Calculated properties

## Mo₂Ni [No. 140]
DFT (LDA) results
density of states within about 0.2 eV of the Fermi energy: 1.060 states/eV per atom

## Au₂In₂SnBi [No. 160], (112̄0) face, 4.6 Å film
DFT (PBEsol) results
density of states within about 0.2 eV of the Fermi energy: 0.471 states/eV per atom

## Au5Ag6Ga [Immm], (001) surface, 11.9 Å film
DFT (PBEsol) results
density of states within about 0.2 eV of the Fermi energy: 0.352 states/eV per atom

## Y6RuGa2 [P-62m], (10-10) surface, 13.4 Å film
optPBE-vdW results
density of states within about 0.2 eV of the Fermi energy: 1.210 states/eV per atom

## Mg₂Ga [No. 189], (101̄0) face, 9.4 Å film
vdW-DF2 results
density of states within about 0.2 eV of the Fermi energy: 0.331 states/eV per atom

## Ru₂PtCuAl₂ [No. 65], (100) face, 8.3 Å film
hybrid DFT (HSE06) results
density of states within about 0.2 eV of the Fermi energy: 0.594 states/eV per atom

## IrZn₂Ge [No. 194]
rev-vdW-DF2 results
density of states within about 0.2 eV of the Fermi energy: 0.202 states/eV per atom

## HfCu₂ [No. 191], (112̄0) face, 8.4 Å film
optB88-vdW results
remark: doubtful
density of states within about 0.2 eV of the Fermi energy: 0.796 states/eV per atom

## TiNi₂Si₂ [No. 129], (100) face, 5.4 Å film
DFT (r2SCAN) results
density of states within about 0.2 eV of the Fermi energy: 0.695 states/eV per atom

## YInBi₂ [No. 123]
WC results
density of states within about 0.2 eV of the Fermi energy: 0.546 states/eV per atom
average Fermi velocity: 6.729 10⁵ m/s

## Fe₄Rh₅Zn [No. 123], (110) face, 8.4 Å film
DFT (r2SCAN) results
density of states within about 0.2 eV of the Fermi energy: 0.438 states/eV per atom
spin polarization near EF: -43.69 %
largest local spin magnetic moment μ_spin: 3.488 μB

## Mg₂Ir₃Zn₆ [No. 12], (100) face, 8.6 Å film
hybrid DFT (HSE06) results
density of states within about 0.2 eV of the Fermi energy: 0.356 states/eV per atom

## IrRh₂Zn [No. 119], (100) face, 7.6 Å film
DFT (r2SCAN) results
density of states within about 0.2 eV of the Fermi energy: 0.922 states/eV per atom

## LaSc₂Al₃ [No. 123], (110) face, 12.2 Å film
mBEEF results
density of states within about 0.2 eV of the Fermi energy: 0.497 states/eV per atom

## Y2PdAg [P4/mmm], (110) surface, 9.9 Å film
DFT (PBEsol) results
remark: doubtful
density of states within about 0.2 eV of the Fermi energy: 0.678 states/eV per atom

## CrRu5Al4 [P4/mmm]
hybrid DFT (HSE06) results
density of states within about 0.2 eV of the Fermi energy: 0.540 states/eV per atom
spin polarization near EF: 20.57 %
largest local spin magnetic moment μ_spin: 2.746 μB